With v2-sregTM, we obtain for the Hf2WGa2 (100) surface in P4/mbm (6.9 Å film) a DOS within ~0.2 eV of EF of 0.735 states/eV per atom.
With DFT-PBEsol, we obtain for Nb3Rh in Fm-3m a DOS within ~0.2 eV of EF of 0.655 states/eV per atom and a mean Fermi velocity ⟨vF⟩ of 3.765 10⁵ m/s.
Calculations on the HfCuGe2 (100) surface in P4/nmm (3.8 Å film) with vdW-DF3-opt1 yield a DOS within ~0.2 eV of EF of 0.465 states/eV per atom.
Calculations on the RuRhPtAl3 (010) surface in Amm2 (6.2 Å film) with DFT-r2SCAN yield a DOS within ~0.2 eV of EF of 0.445 states/eV per atom.
With DFT-r2SCAN, we obtain for the (11-20) surface of LaNi2In in R-3m (8.8 Å film) a DOS within ~0.2 eV of EF of 0.712 states/eV per atom.
Calculations on the MgLa3Al2 (110) surface in P4/mmm (7.9 Å film) with DFT-PBEsol yield a DOS within ~0.2 eV of EF of 1.086 states/eV per atom.
Calculations on the (001) surface of Sc2SiSe in Cmcm (7.4 Å film) with mBEEF (remark: doubtful: the average over energy may be far from the value at the Fermi level itself, and can even change the other way) yield a DOS within ~0.2 eV of EF of 0.676 states/eV per atom.
With DFT-PBEsol, we obtain for the Ti3VC2N2 (010) surface in Cm (5.9 Å film) a DOS within ~0.2 eV of EF of 0.503 states/eV per atom.
Calculations on the (010) surface of V9W in P21/m (6.3 Å film) with DFT-HSE06 yield a DOS within ~0.2 eV of EF of 0.950 states/eV per atom.
Calculations on the ZrNbNiP (010) surface in P2_1/m (3.6 Å film) with TM yield a DOS within ~0.2 eV of EF of 0.813 states/eV per atom.
With DFT-PBEsol, we obtain for In4SnTe5 in I4/mmm a DOS within ~0.2 eV of EF of 0.488 states/eV per atom.
With DFT-PBEsol, we obtain for Ta5Co in Cmmm a DOS within ~0.2 eV of EF of 0.893 states/eV per atom.